Calculated properties

At the Boltzmann equation in r2SCAN+U, with Mg's mass set to 54.9 level, Mg3WO6 (R-3) (temperature: 300, grain: 20, mass of: Mg, mass: 54.9) shows a κ_l,avg (grain size 20 nm, T = 300 K, BTE/r2SCAN+U, mass of one species changed) of 1.83 W/mK.